DFT results

We ran r2SCAN+rVV10//rev-vdW-DF2 on the reaction Mo(PhEt)* → Mo* + PhEt* on Mo(321) (PhEt: ethylbenzene) (remark: this method puts whole depositions too far uphill) and found that its ΔE of reaction with adsorbates at infinite separation is 0.19 eV.
We ran HSE06-D3(BJ)//r2SCAN+rVV10 with a ωB97M-V cluster correction on the reaction H* + H* → H2(g) (recombinative desorption) at the two atoms of one dimer (Ge-H and Ge-H) on strained Ge(001)-2x1:H (+1.5% in-plane, negative for compression) (2.64 nm² cell) (remark: r2SCAN+rVV10 missed its lab check on barriers) and found that its ΔE‡ is 2.49 eV and its reverse reaction barrier relative to the adsorbed product state is 1.06 eV.
We ran r2SCAN+rVV10 on one H2 molecule in Al$_2$O$_3$ glass (at one cell's bottleneck, in a ring of 4 Al and 4 O atoms, centred 1.88 Å from the nearest atom of the undisturbed glass, closest contact H to O 1.99 Å, at the transition state) (remark: a learned potential made the glass) and found that its molecular Bader charge is -0.07 e, its bond length r of the molecule is 0.740 Å, its largest single-atom displacement of the glass network is 0.24 Å and its strain energy of the glass network is 0.45 eV.
We ran HSE06 on r2SCAN geometries on a Zn atom (bonded to 4 O; 3.77 Å from the defect) at an O vacancy (charge 0; the missing O was bonded to 2 In and 1 Ga; nearest metals Ga at 1.1 Å, In at 2.0 Å, In at 3.0 Å, Zn at 3.2 Å and In at 3.6 Å) in amorphous InGaZnO4 (cooled at 270 K/ps) (remark: such values missed their lab check; a learned potential made the glass; includes a lasting rearrangement of the glass) and found that its ⁶⁷Zn C_Q is -31.8 MHz.
We ran scalar-relativistic Hartree-Fock on an isolated pair of neutral N and Br atoms (lowest electronic state found, head-on collision, by centre-of-mass energy) (remark: not checked against measurements) and found that its apsis of the collision at 1 eV is 1.536 Å, its apsis of the collision at 3 eV is 1.419 Å, its apsis of the collision at 10 eV is 1.244 Å, its apsis of the collision at 30 eV is 1.057 Å, its apsis of the collision at 100 eV is 0.832 Å and its apsis of the collision at 300 eV is 0.606 Å.
When wurtzite ZnO with 66.7% Mg on the cation sublattice ((0001) film at +1% biaxial strain, one quasi-random Mg32Zn16O48 cell) is calculated with PBEsol (remark: not checked against measurements), the k_t² is 26.7 %.
We ran RPBE//rev-vdW-DF2 on atomic O adsorbate/Ti$_5$Si$_3$(0001) (mixed Si/Ti termination) (remark: the same calculation in rev-vdW-DF2 missed its lab check; its magnetic state may differ from rev-vdW-DF2's; the program warned about an electronic state; an adsorbed atom has sunk below the surface) and found that its formation energy referenced to gas-phase H$_2$O and H$_2$ is -2.59 eV.
We ran HSE06 on an adatom of Al on free-standing monolayer 1T-PtSe2 (remark: depends on the cell's size; the same atoms are lower as another defect; not checked against measurements) and found that its binding energy of the free neutral atom to the sheet (positive if bound) is 2.36 eV.
We ran rev-vdW-DF2 on CHNC adsorbed on the Ir (111) facet and found that its shortest adsorbate-to-substrate C–Ir bond distance is 1.96 Å, its d$_{max}$(C-N) within the adsorbate is 1.37 Å and its d(C–H) in the adsorbate is 1.10 Å.
We ran r2SCAN+rVV10 on Pt(MeCp)Me3 adsorbed on fluorinated β-Ga2O3(010), with 2.9 terminal F and 8.7 bridging F per nm² (coverage 0.73 per nm², intact) (remark: the surface is metastable, as it has a lower form; a bond of the surface opens) and found that its surface deformation energy is 1.75 eV, its adsorbate distortion energy is 0.64 eV, its interaction energy of the strained adsorbate and surface in the distortion/interaction analysis is -3.88 eV and its adsorption energy contribution from nonlocal vdW correlation is -0.56 eV.
When Zn-Ge co-doped wurtzite GaN with 8.33% Zn and 8.33% Ge on the cation sites (stress-free, one quasi-random Ga40Zn4Ge4N48 cell, single domain) is calculated with LDA (remark: not checked against measurements), the elastic stiffness constant C$_{11}$ is 356 GPa, the elastic stiffness constant C$_{12}$ is 136 GPa, the elastic stiffness constant C$_{13}$ is 100 GPa, the elastic stiffness constant C$_{33}$ is 394 GPa and the elastic stiffness constant C$_{44}$ is 93 GPa.
When the second transition state in the aqueous cleavage of the Si-Si bond of Si(OH)-Si across the dimer of a nine-atom cage cut from Si(100) and capped with H (a cluster model of silicon) by F⁻ (3 further explicit waters, etchant at 1 mol/L, associative path; at this point: Si-Si breaks) is calculated with ωB97M-V/SMD//B3LYP-D4, the Wiberg index of the scissile Si–Si bond to the leaving group is 0.21, the intrinsic atomic orbital (IAO) charge on the Si center is 1.05 e and the IAO partial charge of the leaving silicon atom is -0.39 e.
We ran r2SCAN on HSE06 geometries on the B$_{C}$–B$_{Si}$ center in 4H-silicon carbide (4H polytype, charge -1, spin 1/2, on the hexagonal site of Si and the quasi-cubic site of C, about Cs symmetry, nucleus: C with 1 B at 1.70 Å and 3 Si at 1.89 to 1.91 Å, 2.94 Å from the atom with the most spin) (remark: in a test radical the isotropic part was over 25% off the all-electron value) and found that its isotropic HFCC for ¹³C is 16.2 MHz and its dipolar ¹³C hyperfine coupling constant T (A∥ = a$_{iso}$ + 2T) is 4.60 MHz.
When the etch step (*Si)3Si(OH) + H2O(g) → (*Si)2Si(OH)2 + *SiH (H2O breaking the Si-Si back bond) on Si(111):H (1 H per top Si) (1.15 nm² cell) is calculated with transition-state theory on rev-vdW-DF2//r2SCAN+rVV10 (remark: r2SCAN+rVV10 missed its lab check on barriers), the log base 10 of the number of barrier crossings per second per open site from the gas at 25 °C and 1 Torr is -22.6, the log base 10 of the number of barrier crossings per second per open site from the gas at 250 °C and 1 Torr is -12.1, the log base 10 of the number of barrier crossings per second per open site from the gas at 600 °C and 1 Torr is -6.4, the log10 of the rate constant in s⁻¹ for reaction from the adsorbed state at 25 °C is -19.1, the log10 of the rate constant in s⁻¹ for reaction from the adsorbed state at 250 °C is -5.9 and the log10 of the rate constant in s⁻¹ for reaction from the adsorbed state at 600 °C is 1.1.
When the aqueous conversion of [Ce(NH2OH)(H2O)7]³⁺ (dodecahedral, doublet, ligand bound by 1 O on N, protonated at amine N) to [Ce(NH2OH)(H2O)8]³⁺ (capped square antiprismatic, doublet, ligand bound by 1 O on N, protonated at amine N) (balanced by liquid water; ligand, in any protonation state: hydroxylamine) is calculated with LC-ωPBE-D3(BJ)/SMD//B3LYP-D4 with no outer waters (remark: not checked against measurements), the standard Gibbs energy difference (products − reactants) at 25 °C is 3.2 kJ mol⁻¹.
We ran r2SCAN+rVV10 on the reaction Ni(hfac)2* + 2 H* (on O) → Ni vacancy holding 2 H + Ni(hfac)2(g) at a top Ni atom (originally bonded to 5 O) on (100)-oriented NiO with a clean surface (1.38 nm² cell) (remark: not checked against measurements; a structure isn't fully relaxed; another spin state is close in energy; crowded by its periodic images) and found that its etch product desorption energy is 3.37 eV.
We ran PBEsol on randomly placed interstitial N atoms in Rh (Fm-3m) (5.8 per 100 lattice sites) and found that its typical spacing from one nitrogen atom to the closest other nitrogen atom is 3.55 Å, its typical distance d(N–Rh) to the closest Rh atom is 1.97 Å and its typical spacing from one rhodium atom to the closest other rhodium atom is 2.63 Å.
We ran transition-state theory on optB88-vdW//r2SCAN+rVV10 on the reaction O-H* + MoCl5 → O-MoCl4* + HCl at a full inhibitor layer of acetylacetone (enol) (bound by Hacac + OH* → C5H7O2* + H2O; 3.0 per nm²) on hydroxylated monoclinic ZrO$_2$(-111) with 4.5 bridging OH nm⁻² (1.33 nm² cell, gas at 10 Pa) (remark: not checked against measurements; an unconfirmed saddle; the adsorbed precursor is ionized, so this holds only at about one per cell; with estimated vibrations) and found that its log10 of the net turnover frequency in s⁻¹ at 250 °C, neglecting competing reactions is -13.6, its log10 of the net turnover frequency in s⁻¹ at 400 °C, neglecting competing reactions is -10.7 and its log10 of the net turnover frequency in s⁻¹ at 550 °C, neglecting competing reactions is -8.8.
We ran ωB97M-V//PBE0-D3(BJ) in PySCF on the gas-phase reaction As(OEt)3 → As(OH)(OEt)2 + C2H4 (remark: not checked against measurements) and found that its molar enthalpy of reaction, Δ_rH_m, at 298 K is 54.2 kJ mol⁻¹.
We ran DD-r2SCAN on the As$_{Si}$–H$_{i}$ center in alpha-quartz silica (P3$_2$21) (net spin 0 μB at charge +2 and 1 μB at charge +1) (remark: it has rearranged away from the named sites; one charge is never the lowest (negative U); the pair isn't bound at some charges) and found that its (2+/+) level relative to the valence band maximum is 4.71 eV and its (2+/+) level's depth below the conduction band minimum is 5.87 eV.
We ran a collision-limit estimate on ωB97M-V//PBE0-D3(BJ) on the gas-phase reaction SiH3(CF3) → SiH2(CF3) + H (remark: not checked against measurements) and found that its log10(k∞,max/s⁻¹) at 200 °C is -26.0, its log10(k∞,max/s⁻¹) at 300 °C is -18.4 and its log10(k∞,max/s⁻¹) at 400 °C is -13.1.
When gaseous W(NH2)3 (name: triamidotungsten) is calculated with PBE0-D3(BJ)//ωB97X-D3(BJ) (remark: not checked against measurements; a ground state's spin is unsure), the adiabatic ionization energy (AIE) is 6.20 eV.
We ran r2SCAN+rVV10 on coherently strained Ti on Ir(111) (1 monolayer) and found that its WF is 4.43 eV, its d$_{min}$(first layer–Ir_sub) is 2.69 Å, its net atomic charge from Bader analysis, per first-layer atom is 0.55 e, its magnitude of the Hirshfeld spin moment per top-layer atom is 1.28 μB and its d-band center of the top layer relative to the Fermi level is 1.33 eV.
We ran rev-vdW-DF2 on r2SCAN+rVV10 geometries on one Na atom on suspended single-layer 1H-MoTe$_2$ with two vertically aligned Te vacancies, one per face (remark: not checked against measurements) and found that its permeation barrier across the sheet, referenced to the landing site is 1.74 eV.